Simulation summary

Within HSE06 on r2SCAN geometries, an In atom (bonded to 5 O; 3.89 Å from the defect) at an O vacancy (charge 0; the missing O was bonded to 2 In and 1 Ga; nearest metals Ga at 1.6 Å, In at 1.9 Å, In at 2.6 Å, In at 3.5 Å and In at 3.7 Å) in amorphous In-Ga-Zn-O (In:Ga:Zn = 3:1:1) (remark: such values missed their lab check, which had only other elements; a learned potential made the glass; it may ionize in a larger cell) is found to have a quadrupole coupling C_Q of ¹¹⁵In of 142 MHz.
Within HSE06 on r2SCAN geometries, an In atom (neighbours O at 2.10, 2.15, 2.21, 2.26 and 2.29 Å; H at 1.85 Å; nearest metal In at 3.07 Å; 1.85 Å from the defect) at interstitial H (charge -1; as H on metal; nearest metals In at 1.8 Å, In at 1.9 Å, In at 2.6 Å, Zn at 3.2 Å and In at 3.6 Å) in a-InGaZnO₄ cooled at a rate of 270 × 10¹² K/s (remark: such values missed their lab check, which had only other elements; a learned potential made the glass; usually not the lowest form at this charge) is found to have a quadrupole coupling C_Q of ¹¹⁵In of 168 MHz and a field-gradient asymmetry η of 0.80.
Within LAK on r2SCAN geometries, an In atom (bonded to 4 O; 2.67 Å from the defect) at interstitial H (charge -1; as H on metal; nearest metals Ga at 1.6 Å, In at 2.5 Å, In at 2.7 Å, Ga at 3.2 Å and Ga at 3.3 Å) in amorphous In-Ga-Zn-O (In:Ga:Zn = 3:2:1) (remark: such values missed their lab check, which had only other elements; a learned potential made the glass; usually not the lowest form at this charge; includes a lasting rearrangement of the glass; the sign means little, as η is near 1) is found to have a quadrupole coupling C_Q of ¹¹⁵In of 206 MHz.
Within r²SCAN, an In atom (bonded to 4 O and 1 H; to 5 O without the defect; 1.96 Å from the defect) at an O vacancy holding one H (charge +1; as H on metal; the missing O was bonded to 3 In and 1 Zn; nearest metals In at 2.0 Å, In at 2.2 Å, Zn at 2.2 Å, In at 2.7 Å and In at 3.5 Å) in amorphous In-Ga-Zn-O (In:Ga:Zn = 5:1:3) (remark: such values missed their lab check, which had only other elements; a learned potential made the glass; the sign means little, as η is near 1) is found to have a quadrupole coupling C_Q of ¹¹⁵In of -199 MHz and a field-gradient asymmetry η of 0.97.
Within r²SCAN, an In atom (bonded to 6 O at 2.10 to 2.42 Å) in amorphous In-Ga-Zn oxide (In:Ga:Zn = 2:1:1) (defect-free, quenched sample 6) (remark: such values missed their lab check, which had only other elements; a learned potential made the glass; the sign means little, as η is near 1) is found to have a quadrupole coupling C_Q of ¹¹⁵In of -244 MHz and a field-gradient asymmetry η of 0.96.
Within HSE06 on r2SCAN geometries, an In atom (bonded to 5 O; to 6 O without the defect; 3.91 Å from the defect) at interstitial H (charge -1; as a hydroxyl; nearest metals Zn at 2.4 Å, Zn at 2.5 Å, In at 2.5 Å, Zn at 2.5 Å and In at 2.9 Å) in amorphous In-Ga-Zn-O (In:Ga:Zn = 5:1:6) (remark: such values missed their lab check, which had only other elements; a learned potential made the glass; metals trap two of the electrons, and in HSE06 such forms are almost never as stable as charge +1; includes a lasting rearrangement of the glass) is found to have a quadrupole coupling C_Q of ¹¹⁵In of 96 MHz.
Within HSE06 on r2SCAN geometries, an In atom (bonded to 6 O; 3.73 Å from the defect) at an O vacancy holding two H (charge 0; as two H on metals; the missing O was bonded to 2 In and 2 Zn; nearest metals In at 2.2 Å, In at 2.2 Å, Zn at 2.6 Å, Zn at 3.1 Å and In at 3.7 Å) in amorphous In-Ga-Zn-O (In:Ga:Zn = 2:1:2) (remark: such values missed their lab check, which had only other elements; a learned potential made the glass) is found to have a quadrupole coupling C_Q of ¹¹⁵In of -368 MHz.
An In atom (bonded to 6 O; 3.85 Å from the defect) at an O vacancy holding two H (charge 0; as two H on metals; the missing O was bonded to 1 In and 2 Ga; nearest metals Ga at 1.9 Å, Ga at 2.0 Å, In at 2.2 Å, In at 3.2 Å and Ga at 3.2 Å) in amorphous In-Ga oxide (In:Ga = 1:1) was studied in LAK on r2SCAN geometries (remark: such values missed their lab check, which had only other elements; a learned potential made the glass), where its quadrupole coupling C_Q of ¹¹⁵In equals 124 MHz.
An In atom (bonded to 5 O at 2.13 to 2.17 Å) in amorphous In₂O₃ (defect-free, quenched sample 4) was studied in LAK on r2SCAN geometries (remark: such values missed their lab check, which had only other elements; a learned potential made the glass), where its quadrupole coupling C_Q of ¹¹⁵In equals 245 MHz.
Within HSE06 on r2SCAN geometries, an In atom (bonded to 5 O at 2.07 to 2.28 Å) in amorphous In-Ga-Zn-O (In:Ga:Zn = 3:1:2) (defect-free, quenched sample 7) (remark: such values missed their lab check, which had only other elements; a learned potential made the glass) is found to have a quadrupole coupling C_Q of ¹¹⁵In of -228 MHz.
An In atom (bonded to 6 O; 2.78 Å from the defect) at interstitial H (charge -1; as a hydroxyl; nearest metals Zn at 2.4 Å, In at 2.7 Å, In at 2.8 Å, Ga at 2.8 Å and Ga at 3.0 Å) in amorphous In-Ga-Zn-O (In:Ga:Zn = 1:3:2) was studied in r²SCAN (remark: such values missed their lab check, which had only other elements; a learned potential made the glass; it may ionize in a larger cell; metals trap two of the electrons, and in HSE06 such forms are almost never as stable as charge +1), where its quadrupole coupling C_Q of ¹¹⁵In equals -130 MHz and its field-gradient asymmetry η equals 0.81.
An In atom (bonded to 6 O; 3.01 Å from the defect) at interstitial H (charge -1; as H on metal; nearest metals Zn at 1.6 Å, Ga at 1.9 Å, Zn at 2.3 Å, Ga at 2.8 Å and Ga at 3.0 Å) in amorphous In-Ga-Zn-O (In:Ga:Zn = 2:3:1) was studied in r²SCAN (remark: such values missed their lab check, which had only other elements; a learned potential made the glass; usually not the lowest form at this charge), where its quadrupole coupling C_Q of ¹¹⁵In equals 115 MHz and its field-gradient asymmetry η equals 0.69.
An In atom (bonded to 6 O at 2.12 to 2.30 Å) (the higher in coupling of 2 such) in amorphous oxide of In and Zn in the atomic ratio 1:3 (defect-free, quenched sample 3) was studied in HSE06 on r2SCAN geometries (remark: such values missed their lab check, which had only other elements; a learned potential made the glass), where its quadrupole coupling C_Q of ¹¹⁵In equals 167 MHz.
Within LAK on r2SCAN geometries, an In atom (bonded to 6 O at 2.07 to 2.43 Å) in amorphous In-Ga-Zn oxide (In:Ga:Zn = 10:1:1) (defect-free, quenched sample 3) (remark: such values missed their lab check, which had only other elements; a learned potential made the glass) is found to have a quadrupole coupling C_Q of ¹¹⁵In of -198 MHz.
Within r²SCAN, an In atom (bonded to 6 O; 2.71 Å from the defect) at interstitial H (charge -1; as a hydroxyl; nearest metals In at 2.5 Å, In at 2.6 Å, In at 2.6 Å, In at 2.7 Å and In at 3.0 Å) in amorphous oxide of In and Zn in the atomic ratio 5:1 (remark: such values missed their lab check, which had only other elements; a learned potential made the glass; it may ionize in a larger cell; metals trap two of the electrons, and in HSE06 such forms are almost never as stable as charge +1; includes a lasting rearrangement of the glass) is found to have a quadrupole coupling C_Q of ¹¹⁵In of -316 MHz and a field-gradient asymmetry η of 0.61.
Within r²SCAN, an In atom (bonded to 5 O at 2.08 to 2.24 Å) in amorphous In-Ga-Zn-O (In:Ga:Zn = 1:1:2) (defect-free, quenched sample 5) (remark: such values missed their lab check, which had only other elements; a learned potential made the glass) is found to have a quadrupole coupling C_Q of ¹¹⁵In of 75 MHz and a field-gradient asymmetry η of 0.64.